First-principles data

PBEsol on r²SCAN geometries run on an extra Zn atom in amorphous CaMgSi2O6, charge +1, Fermi level at mid-gap, mean over cells' lowest sites (remark: not checked against measurements; a learned potential made the glass) finished: solution energy referenced to bulk Zn = 1.57 eV, solution energy relative to an isolated Zn atom = -0.02 eV